We ran PBEsol on Sb randomly substituted for Ir in iridium (Ir) (Fm3̄m, #225) (12.0 per 100 lattice sites) and found that its d_min(Sb–Sb) is 2.86 Å, its d_min(Sb–Ir) is 2.60 Å and its d_min(Ir–Ir) is 2.61 Å.